Simulation summary

## CdF2 (cadmium difluoride) (P4_2/mnm)
r²SCAN results
effective mass of electrons: 0.45 m_0
experimental value: CdF2 (Fm-3m): electron mass = 0.4 m_e

## Al3GaIn2N6 (Cm), uniaxially strained by -1.6% along [010]
GGA-PBEsol results
effective mass of electrons: 0.19 m_0

## ZnCa2N2 (I4/mmm), under biaxial strain of +2.4% in the (001) plane
GGA-PBEsol results
effective mass of electrons: 1.31 m_0

## TiAlSnLaO6 (F-43m)
GGA-PBEsol results
effective mass of electrons: 1.09 m_0